Simulation summary

At the r2SCAN level, Pr$_{2}$Ge$_{2}$O$_{7}$ [P1] shows an electron mass (at 13° from the normal to the ac plane) of 0.41 m_e, an electron mass (at 4° from c) of 0.45 m_e and an electron mass (at 12° from a) of 0.53 m_e.

According to r2SCAN+rVV10, orthorhombic I [Cmce] has an electron mass (along b) of 1.1 m_e, an electron mass (along c) of 1.1 m_e and an electron mass (along a) of 6.6 m_e.

At the r2SCAN+rVV10 level, C$_{20}$H$_{15}$N$_{2}$OP [P-1] shows an electron mass (at 2° from c) of 7.1 m_e and an electron mass (at 19° from a) of 44 m_e.

According to r2SCAN+rVV10, PdSO$_{4}$ [Cc] has an electron mass (along a) of 0.89 m_e and an electron mass (along b) of 0.89 m_e.

According to r2SCAN, alpha-SnWO$_{4}$ has an electron mass (along a) of 0.93 m_e, an electron mass (along c) of 2.9 m_e and an electron mass (along b) of 18 m_e.

At the r2SCAN+U+rVV10 level, RbCrH$_{2}$F$_{6}$ [C2/c] shows an electron mass (normal to the ab plane) of 12 m_e.

According to r2SCAN+rVV10, KSnSe$_{3}$ [P-1] has an electron mass (at 19° from the normal to the ab plane) of 0.25 m_e, an electron mass (at 10° from a) of 1.0 m_e and an electron mass (at 17° from [01−1]) of 1.1 m_e.

At the r2SCAN level, SrFePtO$_{6}$ [P312] shows an electron mass (in the ab plane) of 2.8 m_e and an electron mass (along c) of 12 m_e.

At the r2SCAN+rVV10 level, Cs2Y2USe6 [C2/m] shows an electron mass (along a) of 4.5 m_e and an electron mass (along b) of 6.3 m_e.

According to r2SCAN+rVV10, C$_{2}$H$_{6}$AuO$_{2}$PS$_{2}$ [P-1] has an electron mass (along c) of 0.27 m_e, an electron mass (at 22° from [110]) of 15 m_e and an electron mass (at 15° from [1−10]) of 30 m_e.

At the r2SCAN level, PbBiCu$_{4}$FeS$_{6}$ [Pmc2$_{1}$] shows an electron mass (along a) of 5.2 m_e, an electron mass (along c) of 5.5 m_e and an electron mass (along b) of 11 m_e.

According to r2SCAN+U, BiCrSnO$_{6}$ [P4$_{2}$nm] has an electron mass (in the ab plane) of 0.32 m_e and an electron mass (along c) of 0.34 m_e.

At the r2SCAN level, CdH$_{2}$P$_{2}$O$_{7}$ [C2/c] shows an electron mass (at 20° from [10−1]) of 0.48 m_e, an electron mass (along b) of 0.49 m_e and an electron mass (at 4° from [101]) of 0.54 m_e.

At the r2SCAN+rVV10 level, BaBiCuTe3 [P21/m] shows an electron mass (along b) of 0.14 m_e, an electron mass (at 2° from the normal to the bc plane) of 0.41 m_e and an electron mass (at 2° from c) of 2.0 m_e.

According to r2SCAN+U, MgCrTi(PO4)3 [R3c] has an electron mass (in the ab plane) of 43 m_e and an electron mass (along c) of 30 m_e.

According to r2SCAN, BiP3O9 [C2221] has an electron mass (along c) of 0.49 m_e, an electron mass (along a) of 4.4 m_e and an electron mass (along b) of 7.7 m_e.